DFT results

At the r2SCAN+rVV10 level, the Ni_Cu defect (4-fold site) in SrCu7O12 (space group Im-3) (1 in 14) shows a near-Fermi-level density of states (DOS, window half-width ≈ 0.4 eV) of 0.427 states/eV per atom, a spin polarization around the Fermi energy of -2.71 %, a total spin moment ms of the cell of 1.005 Bohr magnetons and a maximum site-projected spin moment of 0.910 Bohr magnetons.

According to optB88-vdW, VP2O7 (space group P1) has a maximum site-projected spin moment of 0.970 Bohr magnetons.

According to r2SCAN meta-GGA, Zr6NO (space group P-31c) has a near-Fermi-level density of states (DOS, window half-width ≈ 0.4 eV) of 0.622 states/eV per atom.

At the HSE06 hybrid DFT level, the (100) facet of Nb8Mn (space group I4/mmm) (19.3 Å film) shows a theoretical bandgap energy of 0.00 eV.

At the B1WC level, Sn substituting for Zn in ZnTe (space group F-43m) (1 in 16) shows a theoretical width of the largest electronic gap close to EF of 1.405 eV and a theoretical occupied-unoccupied gap of 1.405 eV. Experimentally, undoped ZnTe (F-43m) has a band gap of 2.26 eV (bulk).

At the r2SCAN+D3(BJ)-ATM level, the K_i (q = 0) defect in KGeVCl6 (space group P312) (27-atom cell) shows a total spin moment ms of the cell of 7 Bohr magnetons and a maximum site-projected spin moment of 2.128 Bohr magnetons.

According to HSE06 hybrid DFT, the Sr_Ba defect in Ba4Fe3PbO12 (space group Im-3m) (1 in 8) has a total spin moment ms of the cell of 24 Bohr magnetons and a maximum site-projected spin moment of 3.665 Bohr magnetons.

At the r2SCAN meta-GGA level, AcHO2 (space group P2_1/m) (remark: doubtful) shows an orientationally averaged effective hole mass (harmonic average) of 3.809 m_e.

According to SCAN+rVV10, the (100) facet of CrAsTe (space group Pca2_1) (6.3 Å film) has a net magnetic moment μ of 1.00 Bohr magnetons per atom.

According to DFT (PBEsol), SrZnGe (space group P-6m2) has a theoretical bandgap energy of 0.00 eV.

At the r2SCAN meta-GGA level, the (100) surface of HfPt7 (space group I4/mmm) (9.9 Å film) shows a surface energy of 2.17 J/m².

According to DFT (PBEsol), Ba3CaW2O6F8 (space group P1) has a density of 6.021 g/cm³, an avg. NN distance rNN of 2.120 angstrom, a lattice parameter along the a axis of 7.039 angstrom, a unit-cell parameter b of 7.173 angstrom, a lattice parameter c of 7.347 angstrom and an average distance between Ba and its 10 nearest neighbours of 2.794 angstrom.